Calculated properties

LaCuOSe [P4/nmm], element: Cu / r2SCAN, harmonic / root-mean-square displacement of Cu along one axis at 298 K by r2SCAN: 0.156 Å
monoclinic ScZnCuTe3 [C2/m, no. 12], element: Cu / r2SCAN, harmonic / root-mean-square displacement of Cu along one axis at 298 K by r2SCAN: 0.1252 Å
monoclinic CdCu2GeTeSe3 [Cm, no. 8] / r2SCAN, harmonic / root-mean-square displacement of Cu along one axis at 298 K by r2SCAN: 0.1389 Å
tetragonal SnZnCuAgTe4 [I-4, no. 82] / r2SCAN, harmonic / root-mean-square displacement of Cu along one axis at 298 K by r2SCAN: 0.1401 Å